First-principles data

B3LYP gives Y2ScAlN4 in R-3m a calculated widest gap near the Fermi level of 1.685 eV and a calculated gap between filled and empty levels of 1.685 eV.

PBE+D3(BJ) gives a neutral Sb vacancy defect (Vac_Sb) in antimony(III) telluride in R-3m (35-atom cell) a mean outward shift of the defect site's first shell of neighbours of -0.071 Å and a largest shift of a host atom of 0.146 Å.